{"formula": "PdPtNi₃GeSi₃", "sg": "Pm", "xc": "PET-OMat-S (machine-learned potential)", "formation energy per atom [eV atom⁻¹]": -0.4}
{"formula": "Ba₂AuIn₃Al₄ intermetallic", "sg": "P-4m2", "xc": "vdW-DF3-opt1", "remark": "doubtful: it includes the strain energy of another functional's geometry", "formation energy per atom [eV atom⁻¹]": -0.4}